Simulation summary

a-Ga-Zn-O (cation ratio Ga:Zn = 5:1), O atom (bonded to 3 Ga; 3.19 Å from the defect) at interstitial H (charge +1; as a hydroxyl; nearest metals Ga at 2.3 Å, Ga at 2.4 Å, Ga at 2.6 Å, Zn at 2.6 Å and Ga at 3.1 Å); r2SCAN (remark: not checked against measurements; a learned potential made the glass; without the cell's charged background, about 0.2 eV higher per unit of positive charge; with the core hole its sign may differ); initial-state oxygen 1s core-electron binding energy minus its mean value in the film without defects 0.79 eV; initial-state O 1s core-level shift (CLS) from the same atom's binding energy in the pristine structure 0.48 eV